Calculated properties

Q: What does rev-vdW-DF2 give for Ru(Me-amd)2(CO)2 adsorbed on Ru(0001) precovered with 1.9 Me-amd per nm² (1.59 nm² cell, Me-amd: N,N'-dimethylacetamidinate)?
A: The nearest-neighbor distance from adsorbate Ru to surface Ru is 2.73 angstrom, the nearest surface Ru distance from adsorbate N is 2.12 angstrom, the nearest surface Ru distance from adsorbate H is 2.00 angstrom, the nearest surface Ru distance from adsorbate C is 1.98 angstrom, the maximum C-N bond length within the adsorbate is 1.47 angstrom and the intra-adsorbate C–C bond length is 1.51 angstrom.